First-principles data

Zr$_8$Au in I4/mmm, (110) face, 13.5 Å film by r²SCAN -> work function φ 3.91 eV
CaRhBi in Pnma, (100) face, 14.6 Å film by r²SCAN+SOC -> work function φ 4.02 eV
V$_3$Cu$_2$ in I4/mmm, (001) face, 6.9 Å film by GAM -> work function φ 4.39 eV
BaSr$_4$Ca$_8$ in C2/m, (110) face, 5.2 Å film by GGA-PBEsol -> work function φ 2.62 eV
Ti$_3$Co$_2$Cu$_3$ in P-62m, (10-10) face, 11.2 Å film by HSE -> work function φ 3.83 eV
IrNiO$_4$ in I4$_1$md, (110) face, 4.4 Å film by GGA-PBEsol -> work function φ 6.42 eV
SrIrCuZn in R3m, (11-20) face, 8.6 Å film by r²SCAN -> work function φ 3.53 eV
GaAl5 in P-6m2, (11-20) surface, 8.5 Å film by optB88-vdW -> work function φ 3.96 eV
Ni$_4$Cu$_3$Al in I4/mmm, (100) face, 7.2 Å film by r²SCAN -> work function φ 4.78 eV
TiTe in Pnma, (010) surface, 11.0 Å film by r²SCAN+rVV10 -> work function φ 4.09 eV
CaZnP in C2/m, (100) face, 9.6 Å film by HSEsol -> work function φ 3.23 eV
MoRu$_2$Ni$_2$ in I4mm, (110) face, 3.7 Å film by r²SCAN+rVV10 -> work function φ 4.78 eV
tungsten in Pm-3n, (311) face, 5.9 Å film by r²SCAN+SOC -> work function φ 4.47 eV; vs expt.: W (Im-3m): work function 4.55 eV ((311) face, 300 K, thermionic electron beam method)
IrRh$_2$Zn in I-4m2, (100) face, 7.6 Å film by r²SCAN -> work function φ 4.95 eV
Pb2TaRuO6 in R-3, (11-20) surface, 8.5 Å film by GGA-PBEsol -> work function φ 4.77 eV
PdSn, (110) film, about 10 Å thick, with Pb for the outermost Sn by r²SCAN -> work function φ 4.18 eV
NaSO2 in P2/c, (001) surface, 8.6 Å film by r²SCAN -> work function φ 4.10 eV
Ca$_3$ZrPd$_4$ in P4/mmm, (110) face, 12.0 Å film by vdW-DF3-opt1 -> work function φ 3.40 eV
Ti2Pd2Sn in R-3m, (10-11) surface, 3.7 Å film by MS0 -> work function φ 3.82 eV
Ca$_2$LaCu$_4$Ga$_2$ in C2/m, (001) face, 16.1 Å film by r²SCAN -> work function φ 2.69 eV
ZrPdSn in Pnma, (010) surface, 9.0 Å film by HSE12s -> work function φ 4.37 eV
CaIr$_2$GaSi in P4/nmm, (100) face, 8.2 Å film by HSE -> work function φ 4.12 eV
BaAg$_2$Zn$_2$ in I4/mmm, (100) face, 4.7 Å film by r²SCAN -> work function φ 3.16 eV
WV2O6 in P42/mnm, (100) surface, 7.0 Å film by r²SCAN (remark: doubtful: the run may have ended in a false, metastable or unconverged electronic or spin state) -> work function φ 5.49 eV